1. vacancy on the C site near the SiO2-on-4H-SiC(1-100) interface, 4H-SiC side of interface 2, depth 5.6 Å, site with 4 Si neighbors: HSE06 (remark: one site in one model) total spin magnetization in charge state +2 0.00 Bohr magnetons, smallest Si-Si interatomic distance across the vacant site (charge state +2) 3.24 angstrom
2. one Br atom on free-standing monolayer 1H-WSe2 with two Se vacancies, one in each face and as close as they can be, at the point of landing: RPBE-D3(0) on r²SCAN+rVV10 geometries total magnetization 1 Bohr magnetons
3. one H atom on free-standing monolayer 1H-MoS2 with one S vacancy in the upper face, where it lands from below: HSE06-D3(BJ) on r²SCAN+rVV10 geometries total magnetization 1 Bohr magnetons, maximum magnitude of an atomic moment opposed to the main moment, PAW-sphere integrated 0.35 Bohr magnetons, magnitude of the largest atomic moment in its PAW sphere 0.64 Bohr magnetons, calculated gap between the highest occupied and lowest unoccupied states at Γ for a sheet supercell of 80 atoms 1.24 eV
4. O vacancy with added H near the amorphous Hf0.5Zr0.5O2/amorphous SiO2 interface, depth in a-Hf0.5Zr0.5O2 = 0.3 Å, relative to interface 1: HSE06 (remark: one site in one model; the passivant doesn't stay bonded at the defect) total spin magnetization in charge state +3 0.00 Bohr magnetons, length of the shortest bond formed by the H atom, with O, charge state +3 0.976 angstrom, net atomic charge on the H atom from IAO population analysis, charge state +3 0.39 e
5. an N dangling bond (backed by three Ga) with added F near the interface of SiO2 on the polar faces of GaN, 1.1 Å into the GaN from interface 2, the N face, (000-1), of GaN against SiO2: HSE06 (remark: one site in one model) total spin magnetization in charge state +2 0.00 Bohr magnetons, length of the shortest bond formed by the F atom, with N, charge state +2 1.434 angstrom, net atomic charge on the F atom from IAO population analysis, charge state +2 -0.19 e
6. interstitial H near the interface of nitrided SiO2 on Si(110), z = 5.1 Å into a-SiO2 (z = 0 at interface 2), nearest bonded atoms 1 O at q = +1 and 1 Si at q = -1: HSE06 (remark: one site in one model) total spin magnetization in charge state 0 1 Bohr magnetons, net atomic charge on the H atom from IAO population analysis, charge state 0 0.01 e, maximum on-site spin moment from Hirshfeld partitioning, on H, charge state 0 0.84 Bohr magnetons
7. interstitial O near the orthorhombic HfO2(100)/amorphous SiO2 interface, 0.1 Å into the orthorhombic HfO2 from interface 1, bonded to 4 Hf at charge +1, bonded to 3 Hf at charge -2: HSE06 (remark: one site in one model; the defect moves or rebonds away from this site) total spin magnetization in charge state +1 1 Bohr magnetons, length of the shortest bond formed by the O atom, with Hf, charge state +1 2.130 angstrom, net atomic charge on the O atom from IAO population analysis, charge state +1 -0.83 e, maximum on-site spin moment from Hirshfeld partitioning, on O, charge state +1 0.54 Bohr magnetons
8. vacant O site near the interface of SiO2 on the (110) surface of Si0.75Ge0.25 strained to Si, interface 1, depth 4.3 Å into a-SiO2, 2 silicon neighbors: HSE06 (remark: one site in one model) total spin magnetization in charge state +2 0.00 Bohr magnetons, smallest Si-Si interatomic distance across the vacant site (charge state +2) 4.83 angstrom
9. one C atom on free-standing graphene with a divacancy, at the point of landing: rev-vdW-DF2 on r²SCAN+rVV10 geometries (remark: bonds of the sheet break open) total magnetization 1.4 Bohr magnetons
10. an N vacancy near the interface of Si3N4 on Si(111), 5.4 Å into the amorphous Si3N4 from interface 1, at a site bonded to 3 Si: HSE06 (remark: one site in one model; the defect moves or rebonds away from this site) total spin magnetization in charge state -1 0.00 Bohr magnetons, smallest Si-Si interatomic distance across the vacant site (charge state -1) 2.30 angstrom
11. N on O's site near the interface of amorphous Al2O3 on amorphous InGa3Zn2O8, 1.1 Å into the amorphous InGa3Zn2O8 from interface 1, at a site bonded to 2 Ga + 1 In: HSE06 (remark: one site in one model) total spin magnetization in charge state +3 2 Bohr magnetons, length of the shortest bond formed by the N atom, with O, charge state +3 1.222 angstrom, net atomic charge on the N atom from IAO population analysis, charge state +3 -0.10 e, maximum on-site spin moment from Hirshfeld partitioning, on N, charge state +3 1.04 Bohr magnetons
12. H2 (one molecule) on pristine free-standing single-layer 1H-WS2, bound by physisorption: r²SCAN+rVV10 total magnetization 0.00 Bohr magnetons
13. P vacancy near the interface of coherently strained In0.5Ga0.5P on GaAs(001), in the In0.5Ga0.5P, 0.7 Å away from interface 1, site bonded to 3 gallium and 1 indium atoms: HSE06 (remark: one site in one model) total spin magnetization in charge state -3 0.00 Bohr magnetons, minimum cross-vacancy Ga-In distance, q = -3 2.65 angstrom
14. single Cl atom on free-standing h-BN (monolayer), four-atom vacancy of one N and its three neighbours, 6 rim atoms → O, at the point of landing: RPBE-D3(0) on r²SCAN+rVV10 geometries total magnetization 1 Bohr magnetons
15. As replacing Ga near the interface of Al2O3 on As-terminated GaAs(001), 5.2 Å deep in GaAs at the lower interface 2, As-terminated GaAs(001)/Al2O3, 4 As neighbours: HSE06 (remark: one site in one model) total spin magnetization in charge state 0 0.00 Bohr magnetons, minimum bond length at the As atom (As–As bond), charge state 0 2.573 angstrom, net atomic charge on the As atom from IAO population analysis, charge state 0 0.18 e
16. an extra Sn atom in hydrogenated amorphous silicon carbide (SiC:H) with 42% H, charge +1, mean over cells' lowest sites: r2SCAN (remark: the glass is a bond-switching model) total magnetisation 1 Bohr magnetons
17. interstitial O near the interface of SiO2 on Si0.5Ge0.5(001) strained to Si, 1.7 Å into the Si0.5Ge0.5 from interface 1, bonded to 2 Si at charge 0, bonded to 3 Si at charge -2: HSE06 (remark: one site in one model) total spin magnetization in charge state 0 0.00 Bohr magnetons, length of the shortest bond formed by the O atom, with Si, charge state 0 1.640 angstrom, net atomic charge on the O atom from IAO population analysis, charge state 0 -0.91 e
18. N on O's site with added H near the interface of amorphous Al2O3 on amorphous InGaZnO4, 6.5 Å into the amorphous InGaZnO4 from interface 1: HSE06 (remark: one site in one model; the passivant doesn't stay bonded at the defect) total spin magnetization in charge state 0 0.00 Bohr magnetons
19. Ga vacancy near the interface of SiO2 on the polar faces of Al0.25Ga0.75N, d = 5.8 Å from interface 1 on the Al0.25Ga0.75N side, metal-polar Al0.25Ga0.75N (0001) contacting SiO2, 4×N coordination: HSE06 (remark: one site in one model) total spin magnetization in charge state -3 0.00 Bohr magnetons, smallest N-N interatomic distance across the vacant site (charge state -3) 3.53 angstrom
20. single B atom on free-standing monolayer 1H-MoS2 with O substituting one S in the top layer, at the penetration transition state: rev-vdW-DF2 on r²SCAN+rVV10 geometries (remark: bonds of the sheet break open) total magnetization 1 Bohr magnetons
21. near-interfacial Ag_i defect in an a-Al2O3/a-InGaZn4O7 stack, 0.1 Å deep in a-InGaZn4O7 from interface 1, 4 O bonded in charge state +3, 4 O + 1 Zn bonded in charge state +1: HSE06 (remark: one site in one model; its depth differs with its charge) total spin magnetization in charge state +3 0.00 Bohr magnetons, length of the shortest bond formed by the Ag atom, with O, charge state +3 1.905 angstrom, net atomic charge on the Ag atom from IAO population analysis, charge state +3 1.32 e
22. interstitial H near the interface of Hf0.5Zr0.5O2/SiO2 on Si(001), 0.6 Å into the amorphous SiO2 from interface 2, the first interface of SiO2 with Hf0.5Zr0.5O2, bonded to 1 O at charge +1, bonded to 1 Hf at charge -1: HSE06 (remark: one site in one model; the H stays a proton, with its electrons on the stack's own atoms) total spin magnetization in charge state 0 1 Bohr magnetons, length of the shortest bond formed by the H atom, with O, charge state 0 0.976 angstrom, net atomic charge on the H atom from IAO population analysis, charge state 0 0.41 e, maximum on-site spin moment from Hirshfeld partitioning, on Zr, charge state 0 0.51 Bohr magnetons
23. interstitial O near the interface of amorphous HfO2 on amorphous In2O3, 2.4 Å into the amorphous HfO2 from interface 1, bonded to 1 Hf + 2 O at charge +2, bonded to 2 Hf + 2 In at charge -2: HSE06 (remark: one site in one model; the defect moves or rebonds away from this site) total spin magnetization in charge state +1 1 Bohr magnetons, length of the shortest bond formed by the O atom, with Hf, charge state +1 2.020 angstrom, net atomic charge on the O atom from IAO population analysis, charge state +1 -0.78 e, maximum on-site spin moment from Hirshfeld partitioning, on O, charge state +1 0.49 Bohr magnetons
24. Al vacancy near the Si3N4/Al0.25Ga0.75N interface, polar faces of Al0.25Ga0.75N, d = 5.8 Å from interface 1 on the Al0.25Ga0.75N side, metal-polar Al0.25Ga0.75N (0001) contacting Si3N4, 4×N coordination: HSE06 (remark: one site in one model) total spin magnetization in charge state -3 0.00 Bohr magnetons, smallest N-N interatomic distance across the vacant site (charge state -3) 3.47 angstrom